| crystal | symmetry | functional | ε<sub>2</sub>^inter(3 eV) | ε<sub>2</sub>^inter(5 eV) |
|---|---|---|---|---|
| Zr<sub>2</sub>Ti<sub>5</sub>NbCo<sub>2</sub> | P4/mbm, tetragonal | r2SCAN | 20 | 8.3 |